DFT results

the fifth intermediate in the aqueous cleavage of the Si-N bond of Si(NH2)3-NH2 (a cluster model of silicon nitride) by HF with acetic acid, 3 further explicit waters, etchant at 1 mol/L, its parts already together, associative path; at this point: adduct by B3LYP-D4/C-PCM => Si–N_LG distance (LG: leaving group) 1.946 angstrom
reactant complex of the gas-phase ligand exchange SiH3N(CH3)2 + AlH(CH3)2 → SiH4 + Al(N(CH3)2)(CH3)2, spin multiplicity 1 by ωB97X-D3(BJ) => length of the Si–N bond that is cleaved in the reaction 1.79 angstrom, Mayer bond order for the silicon–nitrogen bond that undergoes cleavage in the reaction 0.88, length of the Al–H bond that is cleaved in the reaction 1.62 angstrom, Mayer bond order for the aluminum–hydrogen bond that undergoes cleavage in the reaction 0.90, Si–H distance (bond formed in the reaction) 2.80 angstrom, Mayer bond order of the Si–H bond formed in the reaction 0.05
reaction intermediate for cleavage of the Si–N bond in Si(CH3)3-NHSiH3 (SiCN cluster model) by HF in aqueous solution, 3 further explicit waters, etchant at 1 mol/L, associative path; at this point: adduct by B3LYP-D4/C-PCM => Si–N_LG distance (LG: leaving group) 2.318 angstrom, Si-F bond length (entering group) 1.800 angstrom, ∠(new ligand–central atom–leaving group) 180 degrees
the third intermediate in the aqueous cleavage of the Si-N bond of Si(OH)3-NHSiF3 (a cluster model of silicon nitride) by HF2⁻, 3 further explicit waters, etchant at 1 mol/L, associative path; at this point: adduct by B3LYP-D4/C-PCM => Si–N_LG distance (LG: leaving group) 2.107 angstrom, Si-F bond length (entering group) 1.681 angstrom, ∠(new ligand–central atom–leaving group) 176 degrees